First-principles data

When the (001) surface of TaNiGe (Pnma) (14.2 Å film) is calculated with HSEsol, the density of electronic states g(E) within roughly 0.2 eV on either side of the Fermi level is 0.466 states/eV per atom. When Ti4C (R-3m) is calculated with r2SCAN+D3(BJ)-ATM, the density of electronic states g(E) within roughly 0.2 eV on either side of the Fermi level is 0.997 states/eV per atom. We ran GGA-PBEsol on a (11-20)-oriented surface of trigonal RuNi3Cu2 (P3m1, trigonal) (7.6 Å film) and found that its density of electronic states g(E) within roughly 0.2 eV on either side of the Fermi level is 1.348 states/eV per atom, its spin polarization P close to the Fermi level is -45.52 % and its largest on-site spin moment is 0.749 μ_B. When a (110)-oriented surface of cubic CaPdBi (F-43m, cubic) (11.8 Å film) is calculated with optB88-vdW, the density of electronic states g(E) within roughly 0.2 eV on either side of the Fermi level is 0.692 states/eV per atom. We ran GGA-PBEsol on a (111)-oriented surface of cubic PdIn2 (Fm-3m, cubic) (11.0 Å film) (remark: doubtful) and found that its density of electronic states g(E) within roughly 0.2 eV on either side of the Fermi level is 0.595 states/eV per atom. When the (001) surface of Ti2NbSn (Cmcm) (9.4 Å film) is calculated with MS-B86bl, the density of electronic states g(E) within roughly 0.2 eV on either side of the Fermi level is 1.081 states/eV per atom. We ran r2SCAN-L on a thin film exposing the (0001) face of Cu3Si (about 8 Å thick, with Au for the outermost Cu) and found that its density of electronic states g(E) within roughly 0.2 eV on either side of the Fermi level is 0.345 states/eV per atom. When Y2ZrRh3 (P-3m1) is calculated with GGA-PBEsol, the density of electronic states g(E) within roughly 0.2 eV on either side of the Fermi level is 0.672 states/eV per atom, the Voigt–Reuss–Hill shear modulus is 34.49 GPa, the polycrystalline Young's modulus (Hill) is 95.32 GPa, the elastic stiffness constant C11 is 191.3 GPa, the elastic stiffness constant C12 is 117.9 GPa and the elastic stiffness constant C13 is 106.0 GPa. When HfRu2Ge (Fm-3m) is calculated with GGA-PBEsol (remark: doubtful), the density of electronic states g(E) within roughly 0.2 eV on either side of the Fermi level is 0.098 states/eV per atom. When a (001)-oriented surface of tetragonal ScNbGe (I4/mmm, tetragonal) (7.4 Å film) is calculated with GGA-PBEsol, the density of electronic states g(E) within roughly 0.2 eV on either side of the Fermi level is 0.641 states/eV per atom. When the (010) surface of InAuNiSn (C2/m) (6.2 Å film) is calculated with GGA-PBEsol, the density of electronic states g(E) within roughly 0.2 eV on either side of the Fermi level is 0.526 states/eV per atom. We ran HSE12 on the (11-20) surface of NbRuGe (P-6m2) (6.4 Å film) and found that its density of electronic states g(E) within roughly 0.2 eV on either side of the Fermi level is 0.636 states/eV per atom. We ran MGGAC on a (101)-oriented surface of tetragonal Nb2Ir2In (P4/mbm, tetragonal) (9.6 Å film) and found that its density of electronic states g(E) within roughly 0.2 eV on either side of the Fermi level is 0.670 states/eV per atom. We ran GGA-PBEsol on a (11-20)-oriented surface of trigonal BaIrGaO6 (P312, trigonal) (7.8 Å film) and found that its density of electronic states g(E) within roughly 0.2 eV on either side of the Fermi level is 0.503 states/eV per atom. When a (11-20)-oriented surface of hexagonal ScSb (P63/mmc, hexagonal) (6.1 Å film) is calculated with WC (remark: doubtful), the density of electronic states g(E) within roughly 0.2 eV on either side of the Fermi level is 0.487 states/eV per atom. We ran HSE12+SOC on the (010) surface of InAlPSb (P21/m) (9.9 Å film) and found that its density of electronic states g(E) within roughly 0.2 eV on either side of the Fermi level is 0.244 states/eV per atom. When a (110)-oriented surface of orthorhombic SrY3In2 (Pmc21, orthorhombic) (14.0 Å film) is calculated with optPBE-vdW, the density of electronic states g(E) within roughly 0.2 eV on either side of the Fermi level is 0.989 states/eV per atom. We ran GGA-PBEsol on tetragonal Ce2Fe2O3S2 (I4/mmm, tetragonal) and found that its density of electronic states g(E) within roughly 0.2 eV on either side of the Fermi level is 1.393 states/eV per atom, its spin polarization P close to the Fermi level is -58.70 % and its largest on-site spin moment is 2.416 μ_B. When a (100)-oriented surface of orthorhombic HfMoGe (Pnma, orthorhombic) (3.5 Å film) is calculated with HSE, the density of electronic states g(E) within roughly 0.2 eV on either side of the Fermi level is 0.553 states/eV per atom. When tetragonal TaNiGa (I4mm, tetragonal) is calculated with r2SCAN-L, the density of electronic states g(E) within roughly 0.2 eV on either side of the Fermi level is 0.515 states/eV per atom and the average v_F is 4.719 10⁵ m/s. We ran TM on the (100) surface of V3C (Pmmn) (10.4 Å film) and found that its density of electronic states g(E) within roughly 0.2 eV on either side of the Fermi level is 1.095 states/eV per atom. When Ca3Mg2Al (P4/mmm) is calculated with GGA-PBEsol, the density of electronic states g(E) within roughly 0.2 eV on either side of the Fermi level is 0.693 states/eV per atom. When a (110)-oriented surface of tetragonal VMo4Ir5 (P4/mmm, tetragonal) (7.7 Å film) is calculated with HISS, the density of electronic states g(E) within roughly 0.2 eV on either side of the Fermi level is 0.715 states/eV per atom. We ran GGA-PBEsol on a thin film exposing the (001) face of Ta2W (about 10 Å thick, with Ti for the outermost Ta) and found that its density of electronic states g(E) within roughly 0.2 eV on either side of the Fermi level is 0.855 states/eV per atom. When a (10-10)-oriented surface of hexagonal Mg3Y2Cu (P63/mmc, hexagonal) (5.1 Å film) is calculated with r²SCAN (remark: doubtful), the density of electronic states g(E) within roughly 0.2 eV on either side of the Fermi level is 0.972 states/eV per atom. When tetragonal LaYAl2 (P4/mmm, tetragonal) is calculated with r²SCAN, the density of electronic states g(E) within roughly 0.2 eV on either side of the Fermi level is 0.403 states/eV per atom and the average v_F is 5.025 10⁵ m/s. When a (11-20)-oriented surface of rhombohedral MgSc2Hf (R-3m, rhombohedral) (11.1 Å film) is calculated with HSE, the density of electronic states g(E) within roughly 0.2 eV on either side of the Fermi level is 0.843 states/eV per atom. When the (001) surface of Ba2AgO4 (I4/mmm) (6.4 Å film) is calculated with HSE12s, the density of electronic states g(E) within roughly 0.2 eV on either side of the Fermi level is 0.065 states/eV per atom. We ran HISS on a (100)-oriented surface of tetragonal EuGa4 (I4/mmm, tetragonal) (6.5 Å film) (remark: doubtful) and found that its density of electronic states g(E) within roughly 0.2 eV on either side of the Fermi level is 0.400 states/eV per atom and its spin polarization P close to the Fermi level is -11.91 %. We ran LDA on a (11-20)-oriented surface of hexagonal WMo2Ru3 (P-6m2, hexagonal) (6.9 Å film) and found that its density of electronic states g(E) within roughly 0.2 eV on either side of the Fermi level is 1.171 states/eV per atom. When a (001)-oriented surface of monoclinic Mg5In2Sn2 (C2/m, monoclinic) (12.4 Å film) is calculated with r2SCAN+SOC, the density of electronic states g(E) within roughly 0.2 eV on either side of the Fermi level is 0.373 states/eV per atom. When a (110)-oriented surface of tetragonal Ta3TiVC5 (I4mm, tetragonal) (6.6 Å film) is calculated with HSE, the density of electronic states g(E) within roughly 0.2 eV on either side of the Fermi level is 0.209 states/eV per atom.